Simulation summary

- cobalt disilicide in Fm3̄m, antisite mixing between the sublattices, LRO parameter S = 0.89 (S = 1 ordered, S = 0 random), ferromagnetic starting moments, static lattice, direction-averaged, two-current model with spin channels in parallel: PBEsol + Kubo-Greenwood (remark: not checked against measurements; spin mixing could raise it) ρ0 88.6 micro-ohm cm
- wolfram in Im3̄m, random distribution of Pt on the W sublattice, concentration of 12.0 per 100 host sites, no thermal vibrations, isotropic average: LDA + Kubo-Greenwood on PBEsol geometries ρ0 63.8 micro-ohm cm, residual resistivity per unit defect concentration 5.3 μΩ cm per % of sites
- iridium in Fm3̄m, random distribution of Mg on the Ir sublattice, concentration of 12.0 per 100 host sites, no thermal vibrations, isotropic average: PBEsol + Kubo-Greenwood (remark: spin-orbit coupling, which is left out, would probably raise it) ρ0 53.5 micro-ohm cm, residual resistivity per unit defect concentration 4.5 μΩ cm per % of sites
- copper dialuminide in I4/mcm, random distribution of Pd on the Cu sublattice, 11.9 defects per 100 lattice sites, i.e. 36% of the Cu sublattice, static lattice, directionally averaged: PBEsol + Kubo-Greenwood ρ0 9.2 micro-ohm cm, residual resistivity per unit defect concentration 0.77 μΩ cm per % of sites
- scandium trialuminide in Pm3̄m, random distribution of Zn on the Al sublattice, 5.8 defects per 100 lattice sites, i.e. 8% of the Al sublattice, static lattice, directionally averaged: PBEsol + Kubo-Greenwood (remark: the extrapolation to zero broadening is over 20% unsure) ρ0 6.2 micro-ohm cm, residual resistivity per unit defect concentration 1.1 μΩ cm per % of sites